DFT results

Compound, Space group, Functional, Result, measured
rock-salt baria, No. 225, "an independent-particle absorption spectrum (r²SCAN, shifted to HSE06's gap)", calculated height of the onset of absorption above the band gap 0.24 eV; birefringence at 589 nm 0.000; refractive index at 589 nm 1.97, "refractive index 1.98 (at 589 nm, made by fusion)"
HfSnO₄, No. 14, r2SCAN, electronic permittivity by r2SCAN 4.27, -